Simulation summary

- Mg2PtCu (Fm-3m), wavelength: 532, thickness: 10: DFT (PBEsol) minimum plasma frequency over polarization directions 7.61 eV, power reflection coefficient at 532 nm 71 %, −Re(ε)/Im(ε) at a wavelength of 532 nm 1.05, L* 86, colour coordinate a* -4, b* 0.00